Calculated properties

antipolar Pbca Hf0.5Zr0.5O2 (010) slab in vacuum (6 cation layers), clean film at a biaxial strain of -3%, Hf planes alternating with Zr planes, indexed to a 10.0 × 5.2 × 5.1 Å bulk cell by r2SCAN+rVV10 (remark: not checked against measurements) → mean interplanar spacing of cation planes 1 and 2 over both film surfaces, indexed from each surface inwards 2.681 Å, mean interplanar spacing of cation planes 2 and 3 over both film surfaces, indexed from each surface inwards 2.689 Å, mean interplanar spacing of cation planes 3 and 4 over both film surfaces, indexed from each surface inwards 2.673 Å